Task: estimate the DFT-PBEsol result for CaMgZn2Al2 (P-3m1).
Answer: volume 19.4 Å³/atom

Task: estimate the DFT (LDA) result for Ta2CoAl3 (R-3m) (at 7.5 GPa).
Answer: density of states within about 0.2 eV of the Fermi level 0.740 states/eV per atom

Task: estimate the DFT-r2SCAN result for AlB2-type manganese diboride (-0.75% uniaxial strain along [1-100]).
Answer: net magnetic moment 0.00 μB/atom
When unstrained MnB2 (AlB2 type, P6/mmm) is measured, the saturation moment per atom is 0.0833 μB (bulk magnetic measurements).

Task: estimate the DFT-r2SCAN result for Zr2Ru3PdSi3 (Amm2).
Answer: lattice constant a 3.764 Å, lattice constant b 10.88 Å, lattice constant c 6.668 Å, density 8.224 g/cm³ and mean distance to the nearest neighbour 2.520 Å

Q: What does GW (G₀W₀@HSE06) give for CdPbF6 (R-3)?
A: The theoretical band gap is 6.00 eV.

Q: What does r2SCAN+D3(BJ) give for HfZr3Br8 (R3m) (on the lattice of HfZr3Cl8) (remark: without LO-TO splitting)?
A: The highest zone-center phonon frequency is 293 cm-1.

Q: What does PET-OMat-S (machine-learned potential) give for MgCuPd2 (P4/mmm)?
A: The elastic constant C44 is 80.33 GPa, the Poisson's ratio (Hill average) is 0.355, the longitudinal speed of sound in a polycrystal is 4.459 km/s, the transverse speed of sound in a polycrystal is 2.114 km/s and the elastic Debye temperature is 289.6 K.

Q: What does TASK give for Nb4N5 (I4/m) (+1.6% biaxial strain in the (001) plane, other dimensions held)?
A: The density of states within about 0.2 eV of the Fermi level is 0.218 states/eV per atom.

Task: estimate the DFT-HSE06 result for V6GeSi (Pm-3).
Answer: theoretical band gap 0.00 eV

Q: What does PET-OMAD-S (machine-learned potential) give for barium sulfate (I4_1/amd)?
A: The lowest optical phonon at the zone centre (negative if imaginary) is 68.23 cm⁻¹.

Task: estimate the SevenNet-0+D3(BJ) (machine-learned potential) result for Cd3HgMn2Te6 (P3m1) (remark: not the ground state; without LO-TO splitting).
Answer: highest zone-center phonon frequency 184 cm-1

Task: estimate the evGW0@r2SCAN result for hafnium germanate (Cmmm).
Answer: theoretical smallest direct gap 3.904 eV

Q: What does DFT-PBEsol give for MgSb2 (Immm)?
A: The lowest optical phonon at the zone centre (negative if imaginary) is 18.31 cm⁻¹.

Task: estimate the SCAN result for LaSn3P4 (Pm-3m).
Answer: volume 23.6 Å³/atom

Task: estimate the DFT (LDA) result for BeZn2Se2Te (P3m1).
Answer: volume 21.5 Å³/atom

Q: What does HISS+SOC give for wurtzite cadmium(II) oxide?
A: The theoretical band gap is 1.87 eV.
When CdO (phase not stated) is measured, the optical gap is 2.1 eV (table mostly from optical gaps).